{"compound": "α-quartz SiO2(0001) with a geminal silanol coverage of 9.7 nm⁻² after HCl addition at 5.6 nm⁻²", "system": "one impact of a neutral 25 eV Ar atom, incident along the normal, aimed at a point 0.1 Å from the highest Si atom, on a line that passes 1.22 Å from Cl 0.6 Å above the top and 0.10 Å from Si 1.1 Å below the top, slab at 0 K, depths below the host's highest atom, negative above it", "method": "r²SCAN molecular dynamics", "remark": "the total energy wasn't well conserved; one trajectory, not a mean", "ΔE_pot(t = 1.2 fs) [eV]": -0.01, "ΔE_pot(t = 7.1 fs) [eV]": 0.08, "ΔE_pot(t = 13 fs) [eV]": 0.90, "ΔE_pot(t = 19 fs) [eV]": 4.42, "ΔE_pot(t = 24.1 fs) [eV]": 7.60, "ΔE_pot(t = 26.9 fs) [eV]": 7.15}
{"compound": "rearranged form of bare monoclinic HfO2(001), then modified (O replaced by 2 Cl: 2.8 per nm²)", "system": "recoil ejection of HfCl from the surface, kick along the outward normal to the group HfCl as a whole, which has 3 Hf-O and 1 Hf-Cl bonds to the surface and whose Hf lies 2.27 Å below the highest atom, 1.06 nm² cell at 0 K, one trajectory after a recoil of 12.06 eV", "method": "r²SCAN molecular dynamics", "remark": "may be off, as the trajectory didn't conserve energy well", "ΔE_pot(t = 238 fs) [eV]": 8.50}